HSE predicts that the (112̄0) surface of GaPtSr (#187) (8.6 Å thick layer) has an electron work function of 3.30 eV.
optB88-vdW gives a (101̄0) slab of Ir₃Mg₂Sb (≈8-Å-thick layer with the outermost Mg substituted by In, indices in the ordered crystal's lattice basis) an electron work function of 4.73 eV.
SOGGA predicts that a (110) film of SrFeN2 (about 9 Å thick (on the ordered crystal's own axes), with As for the outermost N) has an electron work function of 3.12 eV.
r²SCAN gives the (110) surface of Te₄Ti (#124) (18.2 Å thick layer) an electron work function of 4.49 eV.
r²SCAN+rVV10 gives the (100) surface of GaNi₇P₂ (#139) (5.4 Å thick layer) an electron work function of 4.72 eV.
GGA-PBEsol predicts that a (101) slab of Mg₅Zr₄ (thickness ≈ 8 Å, indexed as {103} in the underlying tetragonal cell, Cd substituted for the outermost Mg) has an electron work function of 3.93 eV.
rVV10 gives the (112̄0) surface of As₂MgSn₂ (#166) (8.1 Å thick layer) an electron work function of 4.64 eV.
r²SCAN gives the (10-10) surface of ScPd6Sn2 (P-62m) (19.4 Å film) an electron work function of 4.68 eV.
MS-B86bl predicts that the (101̄0) surface of Al₃Au₂Hf₃Rh (#189) (5.8 Å thick layer) has an electron work function of 3.43 eV.
optB88-vdW gives a (110) slab of CuSc₂Y (≈8-Å-thick layer with the outermost Sc substituted by Li, indices in the ordered crystal's lattice basis) an electron work function of 2.58 eV.
HISS predicts that a (311) film of IrSn2 (about 8 Å thick, with Ge for the outermost Sn) has an electron work function of 4.81 eV.
r²SCAN+rVV10 predicts that the (101) surface of MgPd5Ag4 (P4/mmm) (9.3 Å film) has an electron work function of 4.52 eV.
HSE predicts that the (101̄1) surface of AlB2-type yttrium diboride (15.9 Å thick layer) has an electron work function of 3.21 eV.
GGA-PBEsol predicts that the (001) surface of AlAu (#129) (10.5 Å thick layer) has an electron work function of 4.25 eV.
GGA-PBEsol predicts that the (110) surface of AlMn₃V₂ (#123) (8.1 Å thick layer) (remark: doubtful) has an electron work function of 4.87 eV.
GGA-PBEsol predicts that the (110) surface of Co₂SiZn (#123) (15.2 Å thick layer) has an electron work function of 4.93 eV.
r²SCAN gives the (100) surface of Ni3Ge (I4/mmm) (5.4 Å film) an electron work function of 4.82 eV.
GGA-PBEsol gives the (111) surface of Y6Al2O (Fm-3m) (16.4 Å film) an electron work function of 3.61 eV.
r²SCAN+SOC predicts that the (110) surface of Mg4ZnIn5 (P4/mmm) (4.5 Å film) (remark: doubtful) has an electron work function of 3.95 eV.
r²SCAN predicts that the (110) surface of InPdRhY (#216) (7.0 Å thick layer) has an electron work function of 3.71 eV.
GGA-PBEsol predicts that the (11-20) surface of V2CGe (R3m) (5.9 Å film) has an electron work function of 3.97 eV.
r²SCAN+rVV10 gives the (110) surface of Ti3Ni2 (P4/mmm) (6.3 Å film) an electron work function of 4.04 eV.
BLYP predicts that a (101̄0) slab of Al₃Ca₃IrSi₂ (≈12-Å-thick layer with the outermost Ca substituted by Sr, indices in the ordered crystal's lattice basis) has an electron work function of 1.44 eV.
r²SCAN+rVV10 predicts that the (100) surface of FeSi₂Ti₂ (#127) (6.0 Å thick layer) (remark: doubtful) has an electron work function of 4.07 eV.